First-principles data

BEEF-vdW run on Ba2CuZnO4 in P4/mmm finished: electronic DOS in a window of about ±0.4 eV centered on the Fermi energy = 0.098 states/eV per atom
hybrid DFT (HSE06) run on BeZnSeTe in Pmm2, neutral V(Te), 32 atoms/cell finished: mean outward NN displacement Δr around the defect = -0.110 Å, maximum host-atom displacement = 0.751 Å
EAM (force field) run on Fe2PtCoNi5 in Cm finished: incompressibility = 178 GPa
DFT (LDA) run on Mg2C3 in Pnnm, (001) surface, 3.7 Å film finished: electron affinity = 2.63 eV
DFT (PBEsol) run on PtTe in P63/mmc (remark: doubtful) finished: Fermi-surface average of vF = 6.531 10⁵ m/s
DFT (PBEsol) run on KLiPdCl6 in P312, neutral Ar(i), 27 atoms/cell finished: calculated widest band gap in the vicinity of the Fermi level = 1.428 eV, calculated E_gap (HOMO-LUMO) = 1.428 eV
hybrid DFT (HSE06) run on Sr6S5Se in C2/m finished: calculated widest band gap in the vicinity of the Fermi level = 3.407 eV, calculated E_gap (HOMO-LUMO) = 3.407 eV
vdW-DF3-opt2 run on Sr2CuO2ClBr(100) slab in I4mm, t_film = 9.8 Å finished: calculated band-gap energy = 0.00 eV
DFT (r2SCAN) run on MgAl2Se4 in P-42m, neutral Se-on-Mg antisite, 28-atom cell, from the pure elements finished: formation enthalpy = 4.34 eV
DFT (PBEsol) run on thallium gallium selenide (TlGaSe2) in I4/mcm, (100) surface plane, t_film = 8.0 Å finished: VBM depth below vacuum = 5.76 eV
r2SCAN+SOC run on BaMgZn2Ga2 in P-3m1, (11-20) surface, 8.8 Å film finished: calculated band-gap energy = 0.00 eV
PBEsol+DMFT run on CrGe2F6 in P-1, sheet, 1 layer finished: calculated band-gap energy = 3.88 eV
DFT (PBEsol) run on famatinite-type Cu3SbSe4, Te(Sb), 1 of 4 replaced finished: electronic DOS in a window of about ±0.4 eV centered on the Fermi energy = 0.411 states/eV per atom
EAM (force field) run on Ti12CuNi3 in I4/mmm finished: incompressibility = 113 GPa
DFT (r2SCAN) run on FeSi-type PdAl, As(Al), 1 of 16 replaced finished: electronic DOS in a window of about ±0.4 eV centered on the Fermi energy = 0.177 states/eV per atom
DFT (PBEsol) run on Na2AgI2Cl in Immm finished: elastic Debye temperature θD = 161.3 K